Calculated properties

ZrSiO4 in I41/amd, Ir on the Zr site / DD-RSH-CAM / closest iridium–oxygen distance, charge state -1 1.99 Å / Δr(Ir) from the lattice site, q = -1 0.48 Å / closest iridium–oxygen distance, charge state -2 2.10 Å / Δr(Ir) from the lattice site, q = -2 0.46 Å / closest iridium–oxygen distance, charge state -3 2.07 Å / Δr(Ir) from the lattice site, q = -3 0.72 Å
the gas-phase dissociative ionization e⁻ + HfCl3(OPh) → HfCl2(OPh)⁺ + Cl + 2 e⁻ / PBE0-D3(BJ)//ωB97X-D3(BJ) (remark: not checked against measurements) / thermochemical threshold Eth(0 K) 12.33 eV
Al_Sn in free-standing monolayer 1T-SnSe2 / dielectric-dependent range-separated hybrid r2SCAN (remark: the defect holds the carrier little better than the perfect sheet does; a charge is only barely stable; such values missed their lab check) / (+/2+) level relative to the valence band maximum 0.31 eV / (+/2+) level's depth below the conduction band minimum 2.05 eV / vacuum-referenced (+2/+1) charge transition level -6.73 eV
amorphous Al2O3 with 7.2×10¹⁴ OH/cm², reaction O-H* + AlMe2(OiPr) → O-AlMe(OiPr)* + CH4 (AlMe2(OiPr) = isopropoxodimethylaluminium) at a full inhibitor layer of (dimethylamino)trimethylsilane (bound by SiMe3(NMe2) + H* → SiC3H9* + C2H7N; 2.7 per nm²), 1.11 nm² supercell / ωB97M-V//r2SCAN+rVV10 (remark: not checked against measurements; one patch of a glass that a learned potential made; the slab has a lower form) / transition-state level, with the zero of energy at the separated reactants -0.19 eV / energy barrier with respect to the adsorbed state 1.26 eV / transition-state destabilization by the inhibitor (positive if raised), inhibited minus uninhibited surface at their respective best sites 1.55 eV / E(adsorbed products) − E(separated reactants) -2.45 eV / overall reaction energy, separated reactants to separated products -2.29 eV
interstitial H near the interface of Si4O5N2 on Si(001), 0.4 Å into the Si from interface 2, bonded to 1 Si at charge +1, bonded to 1 Si at charge -1 / HISS (remark: one site in one model; the same calculation in HSE06 missed its lab check) / (+1/0) charge transition level above the Si VBM 1.14 eV / (0/-1) charge transition level above the Si VBM 1.37 eV
HfZrO4 in Pc, Fe on the Hf site, polar orthorhombic phase, Hf and Zr in alternate (001) planes, charge -1, spin 5/2, about C1 symmetry, nucleus: O with 1 Hf at 2.02 Å, 1 Fe at 2.07 Å and 1 Zr at 2.12 Å, 2.07 Å from the atom with the most spin / HSE06 / Fermi contact hyperfine coupling a_iso of ¹⁷O -11.1 MHz / anisotropic part b of the ¹⁷O hyperfine interaction (A∥ = a_iso + 2b) -2.76 MHz / nuclear quadrupole coupling constant of ¹⁷O 1.97 MHz / quadrupole asymmetry parameter 0.80 / local spin population from Voronoi analysis 0.100 electrons / PAW-sphere s spin population of the atom 0.007 electrons
clean (001) surface of monoclinic HfO2, ordered monolayer of the thiol C2H6S (R-SH → RS* + H*, R = ethyl, H* on a surface anion), 3.79 molecules/nm², 1 per cell / rev-vdW-DF2 (remark: this kind of calculation missed its lab check) / molecular layer thickness, taken as the vertical distance from the uncoated surface's top atom to the layer's top atom, H not counted 3.2 Å
cyclo[C(C)CCHC(CC)CHCH](ads) on Ru(0001) / rev-vdW-DF2 / Bader charge on the adsorbate (net) -1.60 e / ΔΦ_ads at an area of 1.02 nm² per adsorbate -0.55 eV / harmonic ν_max of the adsorbate 3057 1/cm